PaOI3 (space group No. 62), zirconium on the protactinium site (Zr_Pa); r2SCAN+rVV10, against HSE06's band edges; ionization energy of the deepest defect level, measured from the nearer band edge 0.68 eV; acceptor transition level of the dopant relative to the valence-band maximum 0.68 eV
Li3Cu3Zn2Al6SeS13 (space group P1), P on S's site; r2SCAN, against HSE06's band edges; ionization energy of the deepest defect level, measured from the nearer band edge 1.36 eV; acceptor transition level of the dopant relative to the valence-band maximum 1.36 eV